Simulation summary

compound & symmetry & theory & optical dielectric constant (real part, 633 nm) & imaginary part of the relative permittivity at 633 nm \\
\hline
hexagonal RuO3 (ruthenium trioxide) & P6322, #182 & r²SCAN & -5.0 & 12 \\
tetragonal SrMnFeP2 (strontium manganese iron phosphide) & I-4m2, #119 & r²SCAN & 7.4 & 14 \\
tetragonal Ag2ZnIn intermetallic & P4mm, #99 & r²SCAN & -17 & 17 \\
orthorhombic YbZn2 intermetallic & Imma, #74 & r²SCAN & -12 & 19 \\
rhombohedral Li4Y3ThS8 (lithium yttrium thorium sulfide) & R-3m, #166 & r²SCAN & 4.0 & 0.47 \\
hexagonal Ta2ZnC (tantalum zinc carbide) & P63/mmc, #194 & r²SCAN & 4.2 & 22 \\
tetragonal IrAuSn4 intermetallic & P4/mmm, #123 & r²SCAN & -2.3 & 25 \\
trigonal Ba3GaSb2O9 & P-3m1, #164 & r²SCAN & 1.1 & 0.99 \\
tetragonal ordered Mg0.8Zn0.2In & P4/mmm, #123 & r²SCAN & -38 & 28 \\
Ca3GaAlGe2 & Imm2 & r²SCAN & 14 & 14 \\
cubic Sc3AgO (scandium silver oxide) & Pm-3m, #221 & r²SCAN & 6.9 & 15 \\
tetragonal Y3TaPd12 intermetallic & P4/mmm, #123 & r²SCAN & 13 & 31 \\